First-principles data

InYI₆ (#5), 2D slab, 3L by r²SCAN => CBM depth below vacuum 4.62 eV
Bi₈Ni₃Y₄ (#115), V_Ni⁰ defect (site 3 of 3), 30-site supercell, all Δμ = 0 relative to the elemental phases by r²SCAN => E_form 0.44 eV
SnBa₂Te₃ (#15) by PET-MAD-S 1.6 (machine-learned potential) => volume per atom 40.5 Å^3/atom
(101)-oriented Ni₃Co₂ surface (#139), 9.7 Å slab by r²SCAN => electronic density of states near the Fermi level (within about 0.2 eV) 0.840 states/eV per atom, spin polarisation in the vicinity of the Fermi level -63.96 %, maximum local spin moment 2.095 μ_B
CuSrO₂ (#63), Ca_Sr defect, substitution level 1/8 by r2SCAN+SOC (remark: doubtful: it includes the strain energy of another functional's geometry) => substitutional energy -0.06 eV
TiGeN₂O (#9), Ga_Ge defect, substitution level 1/6 by r²SCAN => total magnetization of the cell 1 μ_B, maximum local spin moment 0.224 μ_B
AgCu2Al4 (R-3m) by r²SCAN => electronic density of states near the Fermi level (within about 0.4 eV) 0.271 states/eV per atom
SnGe3Se8 (C2), Si substituting for Ge (site 2 of 2), 16.7% Si by WC => calculated largest energy gap near the Fermi level 1.665 eV, calculated energy separation between the highest filled and lowest empty states 1.665 eV
Ba2Au (I41/amd), Pt substituting for Au, 1 in 8 by PET-OMat-S (machine-learned potential) => substitutional energy -0.36 eV
(100)-oriented Ga₂AgSc₂ surface (#127), 6.7 Å slab by optB88-vdW (remark: doubtful: it includes the strain energy of another functional's geometry) => γ_surf 1.61 J/m2
(110)-oriented CuAgCa₄N₂ surface (#38), 7.1 Å slab by HISS => calculated energy band gap 0.00 eV
GeBi₂Sb₂Te₇ (#164), Cl_Te defect (next to 3 Sb), substitution level 1/21 by optB88-vdW (remark: doubtful: it includes the strain energy of another functional's geometry) => substitutional energy -0.49 eV